crystal	case	functional	remark	ruthenium 3d5/2 electron binding energy below the Fermi level after calibration against a single experimental peak [eV]	Ru 3d5/2 binding energy shift relative to the substrate peak [eV]	initial-state term of ΔEB(Ru 3d5/2) relative to the substrate line [eV]	Ru 3d5/2 core-level shift from the substrate line (final-state part only) [eV]
clean Ru(0001)	surface Ru atom (bonded to 9 Ru, and to Hf and Br of the adsorbate; level with the adsorbate-free surface's top heavy atom; one of 4 alike) beside intact adsorbed HfBr4, areal coverage of 0.99 per square nanometer	r²SCAN ΔSCF on r²SCAN+rVV10 geometries	its lab check passed, but had no case like this	279.67	-0.32	-0.36	0.04